## ZnLa$_2$Ge (P2$_1$/m)
r2SCAN results
nearest neighbours (Zn–Ge): 2.62 Å
nearest neighbours (La–Zn): 3.18 Å

## U$_2$AgBa$_3$S$_9$ (P3m1)
r²SCAN+rVV10 results
nearest neighbours (U–S): 2.47 Å
nearest neighbours (Ag–S): 2.58 Å
nearest neighbours (Ba–S): 3.43 Å

## Y$_7$BBr$_{12}$ (R$\bar{3}$)
r²SCAN+rVV10 results
nearest neighbours (Y–B): 2.53 Å
nearest neighbours (Y–Br): 2.84 Å

## Bi7O4(PO4)4 (P-1)
r2SCAN results
nearest neighbours (P–O): 1.53 Å
nearest neighbours (Bi–O): 2.19 Å

## CrSr$_2$O$_4$ (Cmce)
r²SCAN+U results
nearest neighbours (Cr–O): 1.87 Å
nearest neighbours (Sr–O): 2.50 Å

## TlV4O10 (P-1)
r²SCAN+U results
nearest neighbours (V–O): 1.59 Å
nearest neighbours (Tl–O): 2.90 Å

## Ca5Al2N4 (Cmce)
r2SCAN results
nearest neighbours (Al–N): 1.86 Å
nearest neighbours (Ca–N): 2.43 Å

## Ba6AgBi2I3 (C2/m)
r²SCAN+rVV10 results
nearest neighbours (Ba–Ag): 3.32 Å
nearest neighbours (Ba–Bi): 3.42 Å
nearest neighbours (Ba–I): 3.62 Å

## Y$_2$La$_2$Ge$_2$N (I4/mmm)
r2SCAN results
nearest neighbours (Y–N): 2.32 Å
nearest neighbours (La–N): 2.78 Å
nearest neighbours (Y–Ge): 3.14 Å

## Ti2O3 (C2/c)
r²SCAN+U results
nearest neighbours (Ti–O): 1.93 Å

## BaLa3Ti4O12 (P1)
r²SCAN+U results
nearest neighbours (Ti–O): 1.95 Å
nearest neighbours (La–O): 2.44 Å
nearest neighbours (Ba–O): 2.63 Å

## NaLi3U2S6 (C2/m)
r2SCAN results
nearest neighbours (U–S): 2.56 Å
nearest neighbours (Li–S): 2.59 Å
nearest neighbours (Na–S): 2.81 Å

## Ti$_3$Te$_4$ (C2/m)
r2SCAN results
nearest neighbours (Ti–Te): 2.75 Å

## CoAgK$_2$F$_6$ (C2/m)
r²SCAN+U results
nearest neighbours (Co–F): 1.91 Å
nearest neighbours (Ag–F): 2.34 Å
nearest neighbours (K–F): 2.71 Å

## PaMgRb$_2$S$_4$ (P2/m)
r²SCAN+rVV10 results
nearest neighbours (Mg–S): 2.70 Å
nearest neighbours (Pa–S): 2.71 Å
nearest neighbours (Rb–S): 3.27 Å

## UICl$_3$ (C2/m)
r²SCAN+rVV10 results
nearest neighbours (U–Cl): 2.65 Å
nearest neighbours (U–I): 2.89 Å

## BiSn$_2$Sr$_5$ (I4/mcm)
r2SCAN results
nearest neighbours (Sn–Sn): 3.00 Å
nearest neighbours (Sr–Sn): 3.44 Å
nearest neighbours (Sr–Bi): 3.65 Å

## InIrHfMg (P4mm)
r2SCAN results
nearest neighbours (Hf–Ir): 2.74 Å
nearest neighbours (Mg–Ir): 2.76 Å
nearest neighbours (Mg–In): 3.10 Å

## PtBa$_2$Li (R3m)
r²SCAN+rVV10 results
nearest neighbours (Li–Pt): 2.61 Å
nearest neighbours (Ba–Pt): 3.33 Å
nearest neighbours (Li–Ba): 3.34 Å

## MnRbCs$_2$H$_6$ (I4/mmm)
r2SCAN results
nearest neighbours (Mn–H): 1.71 Å
nearest neighbours (Rb–H): 2.76 Å
nearest neighbours (Cs–H): 3.19 Å

## V$_4$CsS$_8$ (C2)
r2SCAN results
nearest neighbours (V–S): 2.24 Å
nearest neighbours (Cs–S): 3.46 Å

## TcLa$_6$Cl$_{10}$ (P1)
r²SCAN+rVV10 results
nearest neighbours (La–Tc): 2.39 Å
nearest neighbours (La–Cl): 2.85 Å

## In$_3$Pd$_4$Ti$_2$ (C2/m)
r2SCAN results
nearest neighbours (Pd–In): 2.62 Å
nearest neighbours (Ti–Pd): 2.64 Å

## TaSe$_4$Cl$_6$ (P$\bar{1}$)
r²SCAN+rVV10 results
nearest neighbours (Ta–Cl): 2.33 Å
nearest neighbours (Se–Se): 2.34 Å

## PtNiLa$_4$ (P2$_1$/m)
r2SCAN results
nearest neighbours (La–Ni): 2.80 Å
nearest neighbours (La–Pt): 2.93 Å

## La6CuAg (I4/mmm)
r2SCAN results
nearest neighbours (La–Ag): 3.24 Å
nearest neighbours (La–Cu): 3.24 Å
nearest neighbours (La–La): 3.67 Å